DFT results

hybrid DFT (HSE06) run on hafnon (hafnium silicate), Al_Si-Si_Hf, charge -2, spin 1/2, about C1 symmetry, nucleus: O with 2 Si at 1.65 to 1.77 Å and 1 Hf at 2.25 Å, 1.77 Å from the atom with the most spin finished: principal ¹⁷O hyperfine value (smallest in size) = -11.3 MHz, principal ¹⁷O hyperfine value (middle in size) = -11.5 MHz, principal ¹⁷O hyperfine value (largest in size) = -29.0 MHz, core-polarization part of the isotropic ¹⁷O hyperfine coupling = 4.21 MHz
hybrid DFT (HSE06) run on ferroelectric orthorhombic hafnium oxide, F_O-Sc_Hf, charge +1, spin 1/2, on the O site with 3 Hf at a mean 2.10 Å, about C1 symmetry, nucleus: O with 2 Hf at 2.14 to 2.24 Å and 1 Sc at 2.27 Å, with the most spin (remark: a lower, rearranged state exists; the electron may be partly the host's own) finished: principal ¹⁷O hyperfine value (smallest in size) = 72.6 MHz, principal ¹⁷O hyperfine value (middle in size) = 73.8 MHz, principal ¹⁷O hyperfine value (largest in size) = -290 MHz, core-polarization part of the isotropic ¹⁷O hyperfine coupling = 103 MHz